Calculated properties

Br adatom on clean Rh(111), surface coverage 1.01 /nm²; r²SCAN+rVV10; shortest Br_ads–Rh_surf bond distance 2.53 Å
Ni in place of one Si atom 3.1 Å below the Ni-terminated δ-Ni2Si(100) surface, cell edges b₀ < a₀ < c₀; r²SCAN+rVV10 on rescaled rev-vdW-DF2 geometries (remark: the same calculation in rev-vdW-DF2 missed its lab check on pure metals; the clean slab may be magnetic); substitution energy relative to bulk Si and ferromagnetic bulk Ni 2.28 eV
gaseous ClCO, name: chloroformyl radical; binary-encounter-Bethe (BEB) theory on Hartree-Fock orbitals with an ωB97M-V threshold (remark: not checked against measurements); electron energy at the ionization cross section maximum 84 eV
otherwise H-covered 4H-SiC(000-1) with bilayer steps, reaction SiH3CH3(g) → SiH2CH3* + H* (dissociative adsorption; SiH2CH3 goes to the C atom and H to the Si atom) at an atom of a step's edge and a top atom bonded to it (bare Si and bare C), 2.62 nm² cell; RPBE//r²SCAN+rVV10 (remark: r2SCAN+rVV10 missed its lab check on barriers); Ea (relative to the adsorbed state) 0.18 eV; apparent barrier referenced to separated reactants 0.38 eV; reverse activation energy 2.63 eV; max(Ej − Ei) over all states i and later states j of the reaction path 0.38 eV
fcc Rh(100) under a thin melt-quenched Si3N4 layer, layer of 48 atoms per nm², mean of 2 samples, 116 Å² surface cell; r²SCAN (remark: not checked against measurements; a learned potential made the layer); fraction of reflected electrons with conserved in-plane wavevector 0.27; fraction of electron reflection that is interband 0.49
the gas-phase reaction SnMe2(OMe)2 → SnMe2(OMe) + OMe; r²SCAN-D4//PBE0-D3(BJ) (remark: not checked against measurements); bond dissociation enthalpy, ΔH_298 308.6 kJ mol⁻¹
the reaction CH3NH* → CH2NH* + H* on Ru(0001); rev-vdW-DF2; dTS(C-H), breaking bond 1.53 Å; ν_imag of the transition state (magnitude, slab frozen) 887 cm^-1; net Bader charge on the adsorbate in the activated complex -0.40 e; zero-point energy correction to the forward activation energy -0.15 eV
neutral loss of CN on electron ionization of gaseous CF3CN (products: CF3⁺ + CN + 2 e⁻), parent molecule: trifluoroacetonitrile; r²SCAN-D4//ωB97X-D3(BJ); thermochemical threshold Eth(0 K) 13.74 eV
reaction MoClI(g) + e⁻ → MoCl⁻(g) + I(g); B2GP-PLYP-D3(BJ)//ωB97X-D3(BJ) (remark: not checked against measurements; a ground state's spin is unsure); thermochemical threshold Eth(0 K) 1.68 eV
monoclinic HfO2 in P21/c, C on O's site next to C on O's site, charge +1, spin 1/2, on the O site with 3 Hf at a mean 2.08 Å and the O site with 3 Hf at a mean 2.08 Å, about C1 symmetry, nucleus: Hf with 6 O at 2.04 to 2.25 Å and 1 C at 2.33 Å, 3.25 Å from the atom with the most spin; PBEsol on HSE06 geometries (remark: hardly checked against measurements for such a metal; the orbital term is left out, and may be large; the isotropic part lacks core polarization); ¹⁷⁷Hf isotropic hyperfine parameter a_iso 51.5 MHz; axial hyperfine constant b of hafnium-177 with A∥ = a + 2b 4.54 MHz
commensurately strained In0.5Ga0.5P on (001) GaAs, Ga atom (bonded to 2 P at 2.39 Å and 2 As at 2.45 Å; 0.7 Å into the GaAs from the interface) in a stack; HSE06 (remark: one small model of the interface; the alloy is an ordered stand-in); gallium partial atomic charge (IAO scheme, ground state) 0.11 e
free-standing α-Al2O3(0001) slab (corundum, R-3c) with 8 cation layers, 2 adsorbed H2O per face per 20 Å² surface unit cell, indices based on a 4.8 × 4.8 × 13.0 Å unit cell; r²SCAN+rVV10 (remark: not checked against measurements); deviation of the cation interplanar spacing d_1,2 from its bulk value (planes indexed from the surface, averaged over the two film surfaces) -8.9 %; deviation of the cation interplanar spacing d_2,3 from its bulk value (planes indexed from the surface, averaged over the two film surfaces) 2.5 %; deviation of the cation interplanar spacing d_3,4 from its bulk value (planes indexed from the surface, averaged over the two film surfaces) 0.0 %; deviation of the cation interplanar spacing d_4,5 from its bulk value (planes indexed from the surface, averaged over the two film surfaces) -0.1 %